r2SCAN+rVV10 predicts that Pca2_1 HfO2:(La,Al) with 3.12% La and 3.12% Al on the cation sublattice and 1.56% charge-compensating V_O on the O sublattice (no applied stress, random alloy modelled by one Hf30LaAlO63 SQS, single-domain, axis convention: 1 the longest axis, 3 parallel to P on the fluorite-referenced branch) (remark: not checked against measurements) has a piezoelectric stress constant e33 of -1.59 C m⁻², a piezoelectric stress constant e31 of -1.41 C m⁻², a piezoelectric stress constant e32 of -1.59 C m⁻², a piezoelectric stress constant e15 of -0.22 C m⁻² and a piezoelectric stress constant e24 of 0.49 C m⁻².
r²SCAN gives scandium-doped wurtzite AlN (8.33% of cation sites) ((0001) film, +1% biaxial strain, one Al44Sc4N48 SQS, single-domain) (remark: not checked against measurements) a piezoelectric stress constant e33 of 1.92 C m⁻², a piezoelectric stress constant e31 of -0.57 C m⁻², a piezoelectric stress constant e15 of -0.22 C m⁻² and a piezoelectric modulus e31,f of a laterally clamped film of -1.28 C m⁻².
LDA gives wurtzite AlN with Mg on 8.33% of the cation sites and V on 4.17% of the cation sites (stress-free, one quasi-random Al42Mg4V2N48 cell, single domain) (remark: not checked against measurements) a piezoelectric stress constant e33 of 1.71 C m⁻², a piezoelectric stress constant e31 of -0.64 C m⁻², a piezoelectric stress constant e15 of -0.33 C m⁻² and a piezoelectric modulus e31,f of a laterally clamped film of -1.26 C m⁻².
r2SCAN+rVV10 predicts that vacancy-compensated Mg-doped Pca2₁ ZrO2, Mg on 3.12% of cation sites and vacancies on 1.56% of O sites (ε_biax = -3%, (111) film, one Zr31MgO63 SQS, monodomain, axes: 1 long, 3 along P (P = 0 in fluorite)) (remark: not checked against measurements) has a piezoelectric stress constant e33 of -2.65 C m⁻², a piezoelectric stress constant e31 of -1.03 C m⁻², a piezoelectric stress constant e32 of -2.29 C m⁻², a piezoelectric stress constant e15 of -0.15 C m⁻² and a piezoelectric stress constant e24 of 0.77 C m⁻².
LDA predicts that wurtzite Zn0.67Mg0.33O with S on 4.17% of the anion sites (stress-free, one quasi-random Zn32Mg16O46S2 cell, single domain) (remark: not checked against measurements) has a piezoelectric stress constant e33 of 1.46 C m⁻², a piezoelectric stress constant e31 of -0.65 C m⁻², a piezoelectric stress constant e15 of -0.48 C m⁻² and a piezoelectric modulus e31,f of a laterally clamped film of -1.46 C m⁻².
r2SCAN+rVV10 predicts that wurtzite-type AlN doped with silicon on 4.17% of the cation sites and carbon on 4.17% of the anion sites (stress-free, Al46Si2C2N46 SQS supercell, one configuration, monodomain) (remark: not checked against measurements) has a piezoelectric stress constant e33 of 1.52 C m⁻², a piezoelectric stress constant e31 of -0.59 C m⁻², a piezoelectric stress constant e15 of -0.30 C m⁻² and a piezoelectric modulus e31,f of a laterally clamped film of -1.01 C m⁻².
r2SCAN+rVV10 predicts that polar orthorhombic Hf0.5Zr0.5O2 with Ti substituting for 6.25% of the cations (ε_biax = +2%, (001) film, one Hf15Zr15Ti2O64 SQS, monodomain, axes: 1 long, 3 along P (P = 0 in fluorite)) (remark: not checked against measurements) has a piezoelectric stress constant e33 of -2.26 C m⁻², a piezoelectric stress constant e31 of -3.60 C m⁻², a piezoelectric stress constant e32 of -2.20 C m⁻², a piezoelectric stress constant e15 of -0.71 C m⁻² and a piezoelectric stress constant e24 of 0.53 C m⁻².
HSE06 gives wurtzite Al0.75Sc0.25N with La on 8.33% of the cation sites (stress-free, one quasi-random Al32Sc12La4N48 cell, single domain) (remark: not checked against measurements) a piezoelectric stress constant e33 of 2.29 C m⁻², a piezoelectric stress constant e31 of -0.64 C m⁻², a piezoelectric stress constant e15 of -0.41 C m⁻² and a piezoelectric modulus e31,f of a laterally clamped film of -1.82 C m⁻².
r²SCAN gives polar orthorhombic (Pca21) ZrO2 ((111) film at -1% biaxial strain, single domain, axis 1 the long one and 3 along the polarization as counted from fluorite) (remark: not checked against measurements) a piezoelectric stress constant e33 of -1.66 C m⁻², a piezoelectric stress constant e31 of -1.65 C m⁻², a piezoelectric stress constant e32 of -1.93 C m⁻², a piezoelectric stress constant e15 of -0.25 C m⁻² and a piezoelectric stress constant e24 of 0.75 C m⁻².
GGA-PBEsol gives wurtzite AlN with In on 4.17% of the cation sites (stress-free, one quasi-random Al46In2N48 cell, single domain) (remark: not checked against measurements) a piezoelectric stress constant e33 of 1.53 C m⁻², a piezoelectric stress constant e31 of -0.63 C m⁻², a piezoelectric stress constant e15 of -0.35 C m⁻² and a piezoelectric modulus e31,f of a laterally clamped film of -1.10 C m⁻².
LDA predicts that ferroelectric orthorhombic (Pca2_1) Hf0.25Zr0.75O2 with 1.56% uncompensated oxygen vacancies (per O site) (no applied stress, random alloy modelled by one Zr24Hf8O63 SQS, single-domain, axis convention: 1 the longest axis, 3 parallel to P on the fluorite-referenced branch) (remark: not checked against measurements) has a piezoelectric stress constant e33 of -1.91 C m⁻², a piezoelectric stress constant e31 of -1.16 C m⁻², a piezoelectric stress constant e32 of -1.61 C m⁻², a piezoelectric stress constant e15 of -0.17 C m⁻² and a piezoelectric stress constant e24 of 0.75 C m⁻².
GGA-PBEsol predicts that Al0.75Sc0.25N (wurtzite), Ca content 2.08% and Zr content 2.08% of cation sites (stress-free, Al34Sc12ZrCaN48 SQS supercell, one configuration, monodomain) (remark: not checked against measurements) has a piezoelectric stress constant e33 of 2.35 C m⁻², a piezoelectric stress constant e31 of -0.72 C m⁻², a piezoelectric stress constant e15 of -0.30 C m⁻² and a piezoelectric modulus e31,f of a laterally clamped film of -2.10 C m⁻².
HSE06 gives polar orthorhombic (Pca21) ZrO2 with In on 3.12% of the cation sites and Ta on 3.12% of the cation sites (stress-free, one quasi-random Zr30InTaO64 cell, single domain, axis 1 the long one and 3 along the polarization as counted from fluorite) (remark: not checked against measurements) a piezoelectric stress constant e33 of -1.46 C m⁻², a piezoelectric stress constant e31 of -2.27 C m⁻², a piezoelectric stress constant e32 of -1.82 C m⁻², a piezoelectric stress constant e15 of -0.35 C m⁻² and a piezoelectric stress constant e24 of 0.63 C m⁻².
LDA predicts that lanthanum-doped wurtzite Al0.83Sc0.17N (16.7% of cation sites) (stress-free, Al32Sc8La8N48 SQS supercell, one configuration, monodomain) (remark: not checked against measurements) has a piezoelectric stress constant e33 of 2.35 C m⁻², a piezoelectric stress constant e31 of -0.61 C m⁻², a piezoelectric stress constant e15 of -0.62 C m⁻² and a piezoelectric modulus e31,f of a laterally clamped film of -1.89 C m⁻².
r2SCAN+rVV10 gives wurtzite GaN with Be on 8.33% of the cation sites and Ti on 8.33% of the cation sites (stress-free, one quasi-random Ga40Be4Ti4N48 cell, single domain) (remark: not checked against measurements) a piezoelectric stress constant e33 of 0.78 C m⁻², a piezoelectric stress constant e31 of -0.35 C m⁻², a piezoelectric stress constant e15 of -0.22 C m⁻² and a piezoelectric modulus e31,f of a laterally clamped film of -0.57 C m⁻².
LDA predicts that polar orthorhombic (Pca21) ZrO2 with Pb on 6.25% of the cation sites and compensating vacancies on 3.12% of the O sites (stress-free, one quasi-random Zr30Pb2O62 cell, single domain, axis 1 the long one and 3 along the polarization as counted from fluorite) (remark: not checked against measurements) has a piezoelectric stress constant e33 of -1.64 C m⁻², a piezoelectric stress constant e31 of -1.24 C m⁻², a piezoelectric stress constant e32 of -1.95 C m⁻², a piezoelectric stress constant e15 of -0.14 C m⁻² and a piezoelectric stress constant e24 of 0.71 C m⁻².
LDA predicts that yttrium-doped wurtzite GaN (33.3% of cation sites) ((0001) film, -3% biaxial strain, one Ga32Y16N48 SQS, single-domain) (remark: not checked against measurements) has a piezoelectric stress constant e33 of 1.04 C m⁻², a piezoelectric stress constant e31 of -0.86 C m⁻², a piezoelectric stress constant e15 of -0.72 C m⁻² and a piezoelectric modulus e31,f of a laterally clamped film of -1.37 C m⁻².
r2SCAN+rVV10 predicts that AlN (wurtzite), In content 4.17% and Y content 4.17% of cation sites (stress-free, Al44In2Y2N48 SQS supercell, one configuration, monodomain) (remark: not checked against measurements) has a piezoelectric stress constant e33 of 1.56 C m⁻², a piezoelectric stress constant e31 of -0.62 C m⁻², a piezoelectric stress constant e15 of -0.34 C m⁻² and a piezoelectric modulus e31,f of a laterally clamped film of -1.12 C m⁻².
LDA gives wurtzite Ga0.75Sc0.25N with compensating vacancies on 2.08% of the cation sites and compensating vacancies on 2.08% of the N sites (stress-free, one quasi-random Ga35Sc12N47 cell, single domain) (remark: not checked against measurements) a piezoelectric stress constant e33 of 1.45 C m⁻², a piezoelectric stress constant e31 of -0.41 C m⁻², a piezoelectric stress constant e15 of -0.28 C m⁻² and a piezoelectric modulus e31,f of a laterally clamped film of -1.03 C m⁻².
GGA-PBEsol gives polar orthorhombic (Pca21) HfO2 with Y on 12.5% of the cation sites and compensating vacancies on 3.12% of the O sites, with the dopants filling adjacent cation planes in turn, normal to the polar phase's c axis (stress-free, Hf28Y4O62 cell, single domain, axis 1 the long one and 3 along the polarization as counted from fluorite) (remark: not checked against measurements; a more distorted form of the stress-free polar phase is lower) a piezoelectric stress constant e33 of -1.05 C m⁻², a piezoelectric stress constant e31 of -1.02 C m⁻², a piezoelectric stress constant e32 of -1.01 C m⁻², a piezoelectric stress constant e15 of -0.04 C m⁻² and a piezoelectric stress constant e24 of 0.61 C m⁻².
HSE06 gives vacancy-compensated B-doped Pca2₁ Hf0.5Zr0.5O2, B on 6.25% of cation sites and vacancies on 1.56% of O sites (no applied stress, random alloy modelled by one Hf15Zr15B2O63 SQS, single-domain, axis convention: 1 the longest axis, 3 parallel to P on the fluorite-referenced branch) (remark: not checked against measurements) a piezoelectric stress constant e33 of -1.21 C m⁻², a piezoelectric stress constant e31 of -1.41 C m⁻², a piezoelectric stress constant e32 of -1.23 C m⁻², a piezoelectric stress constant e15 of -0.13 C m⁻² and a piezoelectric stress constant e24 of 0.47 C m⁻².
r2SCAN+rVV10 predicts that La/Nb co-substituted Pca2₁ ZrO2 (La on 6.25% of cation sites, Nb on 6.25% of cation sites) (no applied stress, random alloy modelled by one Zr28La2Nb2O64 SQS, single-domain, axis convention: 1 the longest axis, 3 parallel to P on the fluorite-referenced branch) (remark: not checked against measurements) has a piezoelectric stress constant e33 of -2.01 C m⁻², a piezoelectric stress constant e31 of -2.14 C m⁻², a piezoelectric stress constant e32 of -2.00 C m⁻², a piezoelectric stress constant e15 of -0.30 C m⁻² and a piezoelectric stress constant e24 of 0.80 C m⁻².
GGA-PBEsol gives vacancy-compensated Nd-doped Pca2₁ HfO2, Nd on 12.5% of cation sites and vacancies on 3.12% of O sites (no applied stress, random alloy modelled by one Hf28Nd4O62 SQS, single-domain, axis convention: 1 the longest axis, 3 parallel to P on the fluorite-referenced branch) (remark: not checked against measurements; the polar phase is strongly distorted) a piezoelectric stress constant e33 of -0.28 C m⁻², a piezoelectric stress constant e31 of -0.08 C m⁻², a piezoelectric stress constant e32 of -0.49 C m⁻², a piezoelectric stress constant e15 of 0.25 C m⁻² and a piezoelectric stress constant e24 of 0.72 C m⁻².
r²SCAN gives yttrium-doped wurtzite Al0.83Sc0.17N (4.17% of cation sites) (stress-free, Al38Sc8Y2N48 SQS supercell, one configuration, monodomain) (remark: not checked against measurements) a piezoelectric stress constant e33 of 1.89 C m⁻², a piezoelectric stress constant e31 of -0.66 C m⁻², a piezoelectric stress constant e15 of -0.31 C m⁻² and a piezoelectric modulus e31,f of a laterally clamped film of -1.51 C m⁻².
LDA gives AlN (wurtzite), Ca content 8.33% and Si content 8.33% of cation sites ((0001) film, +2% biaxial strain, one Al40Ca4Si4N48 SQS, single-domain) (remark: not checked against measurements) a piezoelectric stress constant e33 of 2.08 C m⁻², a piezoelectric stress constant e31 of -0.51 C m⁻², a piezoelectric stress constant e15 of -0.27 C m⁻² and a piezoelectric modulus e31,f of a laterally clamped film of -1.38 C m⁻².
r2SCAN+rVV10 gives wurtzite GaN with Ca on 8.33% of the cation sites and Ti on 8.33% of the cation sites ((0001) film at -2% biaxial strain, one quasi-random Ga40Ca4Ti4N48 cell, single domain) (remark: not checked against measurements) a piezoelectric stress constant e33 of 0.84 C m⁻², a piezoelectric stress constant e31 of -0.49 C m⁻², a piezoelectric stress constant e15 of -0.43 C m⁻² and a piezoelectric modulus e31,f of a laterally clamped film of -0.78 C m⁻².
GGA-PBEsol gives Al0.75Sc0.25N (wurtzite), Mg content 2.08% and Hf content 2.08% of cation sites (stress-free, Al34Sc12HfMgN48 SQS supercell, one configuration, monodomain) (remark: not checked against measurements) a piezoelectric stress constant e33 of 2.39 C m⁻², a piezoelectric stress constant e31 of -0.73 C m⁻², a piezoelectric stress constant e15 of -0.29 C m⁻² and a piezoelectric modulus e31,f of a laterally clamped film of -2.15 C m⁻².
GGA-PBEsol gives vacancy-compensated Ho-doped Pca2₁ Hf0.5Zr0.5O2, Ho on 6.25% of cation sites and vacancies on 1.56% of O sites (no applied stress, random alloy modelled by one Hf15Zr15Ho2O63 SQS, single-domain, axis convention: 1 the longest axis, 3 parallel to P on the fluorite-referenced branch) (remark: not checked against measurements) a piezoelectric stress constant e33 of -1.33 C m⁻², a piezoelectric stress constant e31 of -1.23 C m⁻², a piezoelectric stress constant e32 of -1.49 C m⁻², a piezoelectric stress constant e15 of -0.19 C m⁻² and a piezoelectric stress constant e24 of 0.70 C m⁻².
HSE06 gives wurtzite Al0.67Sc0.33N with Y on 16.7% of the cation sites (stress-free, one quasi-random Al24Sc16Y8N48 cell, single domain) (remark: not checked against measurements) a piezoelectric stress constant e33 of 2.96 C m⁻², a piezoelectric stress constant e31 of -0.81 C m⁻², a piezoelectric stress constant e15 of -0.22 C m⁻² and a piezoelectric modulus e31,f of a laterally clamped film of -3.14 C m⁻².
HSE06 gives GaN (wurtzite), Ca content 16.7% and Ta content 8.33% of cation sites (stress-free, Ga36Ca8Ta4N48 SQS supercell, one configuration, monodomain) (remark: not checked against measurements) a piezoelectric stress constant e33 of 0.94 C m⁻², a piezoelectric stress constant e31 of -0.42 C m⁻², a piezoelectric stress constant e15 of -0.28 C m⁻² and a piezoelectric modulus e31,f of a laterally clamped film of -0.80 C m⁻².
r²SCAN gives Sc/P co-substituted Pca2₁ Hf0.5Zr0.5O2 (Sc on 3.12% of cation sites, P on 3.12% of cation sites) (no applied stress, random alloy modelled by one Hf15Zr15ScPO64 SQS, single-domain, axis convention: 1 the longest axis, 3 parallel to P on the fluorite-referenced branch) (remark: not checked against measurements) a piezoelectric stress constant e33 of -1.27 C m⁻², a piezoelectric stress constant e31 of -2.03 C m⁻², a piezoelectric stress constant e32 of -1.67 C m⁻², a piezoelectric stress constant e15 of -0.27 C m⁻² and a piezoelectric stress constant e24 of 0.63 C m⁻².
HSE06 predicts that polar orthorhombic (Pca21) Hf0.5Zr0.5O2 with Si on 6.25% of the cation sites and uncompensated vacancies on 1.56% of the O sites (stress-free, one quasi-random Hf15Zr15Si2O63 cell, single domain, axis 1 the long one and 3 along the polarization as counted from fluorite) (remark: not checked against measurements; the polar phase is strongly distorted) has a piezoelectric stress constant e33 of -1.86 C m⁻², a piezoelectric stress constant e31 of -2.42 C m⁻², a piezoelectric stress constant e32 of -1.54 C m⁻², a piezoelectric stress constant e15 of -0.48 C m⁻² and a piezoelectric stress constant e24 of 0.48 C m⁻².